Calculated properties

(2×1) Si(001) with H termination everywhere else, gain peak (mostly the symmetric Si-H stretch of SiH3 bonded to Ge) in the infrared difference spectrum (after less before, reacting groups only, field normal to the surface, 20 cm-1 line width) of the step SiH3Cl(g) → SiH3* + Cl* (at neighbouring atoms of two dimers in one row (bare Ge and bare Ge)), simulation cell of 2.4 nm² by r²SCAN+rVV10 (remark: not checked against measurements; this method's intensities are noisy on Si and Ge, and weak ones by twofold or more; the product may have lower forms) => increase in infrared intensity per cell (equivalent single line of the same height) 18 km/mol